| formula | symmetry | system | method | remark | result |
|---|---|---|---|---|---|
| L12 Rh3Ti | - | Ga replacing Ti (Ga_Ti), substitution level 1/8 | r²SCAN+SOC | doubtful: it includes the strain energy of another functional's geometry | energy of substitution 1.34 eV |
| (100)-oriented Cu2Ag7 surface | P-1 | 9.6 Å thick film | r2SCAN | - | calculated energy gap 0.00 eV |